Calculated properties

- CsCoNpS3 (space group Cmcm): r2SCAN+rVV10 energy offset ΔE to the next same-spin valence band 0.21 eV
- GdCo$_{2}$CmO$_{6}$ (space group #26): r2SCAN+U energy offset ΔE to the next same-spin valence band 0.09 eV
- V$_{2}$Br$_{5}$Cl (space group #1): r2SCAN+U+rVV10 energy offset ΔE to the next same-spin valence band 0.02 eV
- MgZnNiMnTi4O12 (space group P1): r2SCAN+U energy offset ΔE to the next same-spin valence band 0.01 eV
- C10H11Cl5N2Re (space group P21/m): r2SCAN+rVV10 energy offset ΔE to the next same-spin valence band 0.00 eV
- Ag3Fe(AsO4)2 (space group C2/m): r2SCAN+U energy offset ΔE to the next same-spin valence band 0.00 eV
- GdCdTiSbO$_{7}$ (space group #74): DFT (r2SCAN) energy offset ΔE to the next same-spin valence band 0.01 eV
- C$_{30}$H$_{20}$Co$_{2}$N$_{6}$O$_{8}$ (space group #2): r2SCAN+rVV10 energy offset ΔE to the next same-spin valence band 0.13 eV
- Ba2YFeO6 (space group Fm-3m): r2SCAN+U energy offset ΔE to the next same-spin valence band 0.00 eV
- AgOs(PO$_{4}$)$_{2}$ (space group #12): DFT (r2SCAN) energy offset ΔE to the next same-spin valence band 0.01 eV
- CuSO$_{4}$ (space group #2): DFT (r2SCAN) energy offset ΔE to the next same-spin valence band 0.26 eV
- Rb$_{2}$NpO$_{4}$(O$_{2}$) (space group #71): DFT (r2SCAN) energy offset ΔE to the next same-spin valence band 0.20 eV
- EuMg$_{3}$SiN$_{4}$ (space group #88): DFT (r2SCAN) energy offset ΔE to the next same-spin valence band 0.00 eV, E$_{VBM}$ − E$_{VBM}$(opposite spin) 2.61 eV
- Tl$_{2}$NbCl$_{6}$ (space group #139): r2SCAN+rVV10 energy offset ΔE to the next same-spin valence band 2.39 eV
- Cu$_{2}$ScO$_{4}$ (space group #88): DFT (r2SCAN) energy offset ΔE to the next same-spin valence band 0.07 eV
- RbTiI$_{3}$ (space group #12): r2SCAN+U+rVV10 energy offset ΔE to the next same-spin valence band 0.04 eV
- NaNpSeS (space group #160): r2SCAN+rVV10 energy offset ΔE to the next same-spin valence band 0.30 eV
- SrNi$_{2}$V$_{2}$O$_{8}$ (space group #148): r2SCAN+U energy offset ΔE to the next same-spin valence band 0.23 eV
- CsCeIn2Cl6 (space group R3): r2SCAN+U energy offset ΔE to the next same-spin valence band 0.55 eV, E$_{VBM}$ − E$_{VBM}$(opposite spin) 0.55 eV
- Cs$_{2}$CeAsS$_{3}$Cl$_{2}$ (space group #62): r2SCAN+rVV10 energy offset ΔE to the next same-spin valence band 0.00 eV, E$_{VBM}$ − E$_{VBM}$(opposite spin) 1.05 eV
- RaGdCuS3 (space group Cmcm): DFT (r2SCAN) energy offset ΔE to the next same-spin valence band 0.06 eV
- Ba$_{2}$Sr$_{2}$La$_{2}$Cu$_{6}$O$_{13}$ (space group #42): DFT (r2SCAN) energy offset ΔE to the next same-spin valence band 0.07 eV
- Ba10MgMn6O24F2 (space group P1): r2SCAN+U energy offset ΔE to the next same-spin valence band 0.16 eV, E$_{VBM}$ − E$_{VBM}$(opposite spin) 1.60 eV
- Ca$_{3}$Fe$_{2}$Si$_{3}$O$_{12}$ (space group #230): r2SCAN+U energy offset ΔE to the next same-spin valence band 0.00 eV
- LaCr(AsO4)2 (space group P-3m1): r2SCAN+U energy offset ΔE to the next same-spin valence band 0.04 eV
- MgFeRhO$_{4}$ (space group #91): r2SCAN+U energy offset ΔE to the next same-spin valence band 0.00 eV
- Li$_{4}$PbMnO$_{6}$ (space group #5): r2SCAN+U energy offset ΔE to the next same-spin valence band 0.05 eV
- C$_{12}$H$_{28}$Cl$_{2}$CuN$_{4}$O$_{2}$ (space group #2): r2SCAN+rVV10 energy offset ΔE to the next same-spin valence band 0.15 eV
- MnMoO$_{4}$ (space group #82): r2SCAN+U+rVV10 energy offset ΔE to the next same-spin valence band 0.05 eV
- Ba$_{2}$SrY$_{2}$Cu$_{2}$PtO$_{10}$ (space group #12): DFT (r2SCAN) energy offset ΔE to the next same-spin valence band 0.23 eV
- K$_{2}$NaFeCl$_{6}$ (space group #225): r2SCAN+U+rVV10 energy offset ΔE to the next same-spin valence band 0.00 eV
- CsRb$_{2}$CoCl$_{5}$ (space group #140): r2SCAN+U+rVV10 energy offset ΔE to the next same-spin valence band 0.00 eV